First-principles data

InGaZnO4 with an amorphous structure, O atom (bonded to 1 In, 1 Ga and 2 Zn at 1.81 to 2.58 Å), non-defective cell, melt-quench realization 3 / r2SCAN with semicore states (remark: such values missed their lab check; a learned potential made the glass) / quadrupole coupling C_Q of ¹⁷O: -3.42 MHz
iridium (Fm-3m), compressed along the [111] axis, cell otherwise free to relax / r²SCAN (remark: not checked against measurements; approximate; only a few wavevectors were tested) / true stress at the first instability (by a soft phonon): 79.6 GPa / engineering compressive strain at the first instability: 9.6 %
wurtzite Al0.83Sc0.17N with Lu on 4.17% of the cation sites, stress-free, one quasi-random Al38Sc8Lu2N48 cell / LDA / longitudinal sound speed along c at open circuit: 8.92 km/s
Ge(100)-(2×1):H with one H per dimer atom, etch step (*Ge)2GeF2 + HF(g) → (*Ge)GeF3 + *GeH (HF breaking the Ge-Ge back bond; once the site has reacted with 1 HF), supercell cross-section 1.28 nm² / RPBE//r2SCAN+rVV10 (remark: not checked against measurements) / adsorption energy before reaction (negative if bound): -0.13 eV / reaction energy (from the separated reactants to the product): 0.29 eV
O vacancy occupied by a single H atom in amorphous In-Ga-Zn-O (In:Ga:Zn = 2:1:1), In-bound H in charge state -1, bond length 1.77 Å, min. H···O separation 2.47 Å / r²SCAN (remark: a learned potential made the glass; this method's wavenumbers just missed their lab check) / highest harmonic wavenumber of H: 1544 cm-1 / Bader charge of H: -0.41 e
interstitial H in amorphous Ga-Zn oxide (Ga:Zn = 1:5), 150-atom sample no. 1, Fermi level at the conduction band minimum, against ½H2 / HSE06 (remark: a learned potential made the glass; not checked against measurements; includes a lasting rearrangement of the glass) / formation energy at the most stable site (charge -1, as a hydroxyl beside two trapped electrons): -0.15 eV
amorphous Ga2O3, Ga atom (bonded to 4 O; 3.60 Å from the defect) at interstitial H (charge -1; as H on metal; nearest metals Ga at 1.6 Å, Ga at 2.8 Å, Ga at 2.9 Å, Ga at 3.0 Å and Ga at 3.2 Å) / HSE06 on r2SCAN geometries (remark: such values missed their lab check; a learned potential made the glass; usually not the lowest form at this charge) / quadrupole coupling C_Q of ⁷¹Ga: 5.8 MHz
otherwise H-covered Si(001)-(2×1) with SB steps (nonrebonded), reaction AsH2* + H* → AsH* + H2(g) (elimination from an adsorbed fragment; the group's H leaves with the other site's H, and its As atom bonds to that site) at two neighbouring atoms of a step's edge (Si-AsH2 and Si-H), periodic surface cell, 4.73 nm² / transition-state theory on rev-vdW-DF2//r2SCAN+rVV10 (remark: not checked against measurements) / log10 of the rate constant of crossing the barrier in s⁻¹ (from the start of the path, 400 °C): 0.4 / log10 of the rate constant of crossing the barrier in s⁻¹ (from the start of the path, 600 °C): 3.5 / log10 of the rate constant of crossing the barrier in s⁻¹ (from the start of the path, 800 °C): 5.5 / log10 of the rate constant of crossing the barrier in s⁻¹ (from the start of the path, 1000 °C): 6.9
bare Ru(0001), surface Ru atom (bonded to 9 Ru, and to N of the adsorbate; 0.1 Å above the adsorbate-free surface's top heavy atom; one of 3 alike) beside intact adsorbed SiH(NMe2)3, coverage 0.99 per nm² / r2SCAN on r2SCAN+rVV10 geometries (remark: at best metastable, as a reacted form is lower) / Bader charge of Ru (ground state): 0.05 e / Bader charge of Ru (with the core hole, counting its charge): -0.22 e
SnF4(001) surface, reaction Sn* + 4 F* + 3 CH4(g) → Sn vacancy + SnF(CH3)3(g) + 3 HF(g) at a top Sn atom (originally bonded to 6 F), 1.65 nm^2 surface supercell / ωB97M-V//r2SCAN+rVV10 (remark: r2SCAN+rVV10 missed its lab check on which materials etch) / overall reaction energy per atom removed: 6.14 eV
surface dissociation step CH3N* + * → CH3* + N* on Ni/Si-terminated NiSi(111) / RPBE//rev-vdW-DF2 / activation barrier from the adsorbed reactant: 2.16 eV
rhodium metal (Fm-3m), mode I cleavage on (110), cleaved between atomic layers spaced 1.34 Å apart / r²SCAN (remark: r2SCAN probably overstates the clean faces' magnetism) / rigid separation energy (at a rigid opening of 1.05 Å): 2.883 J/m² / rigid separation energy (at a rigid opening of 1.4 Å): 3.696 J/m² / rigid separation energy (at a rigid opening of 1.9 Å): 4.490 J/m² / rigid separation energy (at a rigid opening of 2.6 Å): 5.062 J/m² / rigid separation energy (at a rigid opening of 3.6 Å): 5.364 J/m² / rigid separation energy (rigidly separated, far apart): 5.459 J/m²
amorphous InGaO_x (In/Ga = 2/1), O atom (bonded to 3 In and 1 Ga; to 2 In and 1 Ga without the defect; 2.81 Å from the defect) at an O vacancy holding two H (charge +2; as one H on metal and a hydroxyl; the missing O was bonded to 3 In and 1 Ga; nearest metals In at 2.1 Å, Ga at 2.1 Å, In at 2.4 Å, In at 2.6 Å and In at 3.3 Å) / LAK on r2SCAN geometries (remark: such values missed their lab check; a learned potential made the glass) / quadrupole coupling C_Q of ¹⁷O: 4.07 MHz
α-cristobalite SiO2(101) with 4.9 single silanols per nm², O atom (in C4H9AlO; bonded to C and Al; accepting an H bond from O) of the adsorbed product of the step O-AlMe(OiPr)* + H → O-Al(OiPr)(CH2)* + H2 (earlier: AlMe2(OiPr) monomer binds at O-H and loses Me as CH4), coverage 0.61 per nm² / HSE06 ΔSCF on r2SCAN+rVV10 geometries (remark: its lab check passed, but had no case like this; the product may have lower forms) / core-level O 1s binding energy (from the vacuum level of the adsorbate-free surface, calibrated to one measured line): 536.76 eV / core-level O 1s binding-energy shift (relative to the substrate's own line): -1.19 eV
cerium-doped Pca2_1 ZrO2 (6.25% of cation sites) with the dopants filling neighbouring cation planes perpendicular to the polar c axis successively, zero stress, Zr30Ce2O64 supercell, single domain, axis 1 ∥ long axis, axis 3 ∥ P (fluorite reference) / HSE06 (remark: not checked against measurements) / piezoelectric constant d33: -1.8 pm/V / piezoelectric constant d31: -4.4 pm/V / piezoelectric constant d32: -2.6 pm/V / piezoelectric constant d15: -3.8 pm/V / piezoelectric constant d24: 7.5 pm/V / piezoelectric constant d33,f of a clamped film (along c): -3.82 pm/V
HI adsorbed on Mo(110) precovered with 6.2 I per nm², 1.12 nm² cell / RPBE//rev-vdW-DF2 (remark: the same calculation in rev-vdW-DF2 missed its lab check on clean surfaces; an adsorbed state may be short-lived) / change in adsorption energy from the clean surface (positive if weaker): 0.94 eV
m-hafnia, F-F pair (F_O–F_O), charge -2, on the O site with 3 Hf at 2.04 to 2.14 Å, atom: F with 4 Hf at 2.25 to 2.67 Å, 1 F at 2.29 Å and 5 O at 2.49 to 2.71 Å, part of the defect / r²SCAN / Bader charge of F (ground state): -0.83 e
SiH2I/MoSi2(10-11) (hexagonal phase, Si termination) / rev-vdW-DF2 (remark: this method missed its lab check; the surface itself rearranges; some starts fell apart, so it may be short-lived) / formation energy (against SiH4(g), HI(g) and H2(g)): -1.74 eV
[TiO(C2H4NO2)(OH)3(H2O)]²⁻(aq), distorted octahedral, singlet, ligand bound by 1 amine N; ligand, in any protonation state: glycinate / B3LYP-D4/C-PCM with no outer waters / O-H bond length of the most positive H: 0.968 Å / zero-point energy: 353.3 kJ/mol / coordination number of Ti: 6
SiHMe3 adsorbed on bare AlN(10-10), coverage 1.08 × 10¹⁴ cm⁻², molecular state / r2SCAN+rVV10 (remark: at best metastable, as a reacted form is lower in r2SCAN+rVV10) / deformation energy of the surface: 0.06 eV / deformation energy of the adsorbate: 0.11 eV / interaction energy of the deformed adsorbate and surface: -1.22 eV / nonlocal dispersion term of the adsorption energy: -0.33 eV
gaseous NH2I, name: iodoamine / ωB97M-V without VV10//ωB97X-D3(BJ) (remark: not checked against measurements) / mean static electronic polarizability: 6.79 Å³
an isolated pair of neutral S and Au atoms, lowest electronic state found, relative to the separate atoms / scalar-relativistic PBE0 (remark: not checked against measurements) / interaction energy (0.7 Å apart): 589.8 eV / interaction energy (0.8 Å apart): 357.0 eV / interaction energy (0.9 Å apart): 217.2 eV / interaction energy (1 Å apart): 133.3 eV / interaction energy (1.1 Å apart): 82.48 eV / interaction energy (1.2 Å apart): 51.24 eV
gaseous C4HF4 (SMILES FC1(F)[C]=CC1(F)F) / ωB97M-V//ωB97X-D3(BJ) (remark: not checked against measurements) / adiabatic ionization energy (the cation is rearranged): 7.55 eV
C2(ads) on W(110) / rev-vdW-DF2 (remark: this method missed its lab check) / formation energy (against CH4(g) and H2(g)): 1.28 eV